GGA-PBEsol run on FeVO4 [Cmmm] finished: formation energy from the elements = -1.97 eV atom⁻¹; vs lab value: FeVO4 (P-1): formation enthalpy = -277.72 kcal/mol (298 K)